DFT results

a-SiO2 surface at a coverage of 4.1 OH/nm², gain peak (mostly the antisymmetric deformation of CH3 bonded to Si) in the infrared difference spectrum (after less before, reacting groups only, field normal to the surface, 20 cm-1 line width) of the step O-H* + SiMe3Cl → O-SiMe2Cl* + CH4, lateral cell size 1.5 nm² | r2SCAN+rVV10 (remark: not checked against measurements; one small patch, and a learned potential made the glass; the product may have lower forms) | increase in infrared intensity per cell (equivalent single line of the same height) 6.3 km/mol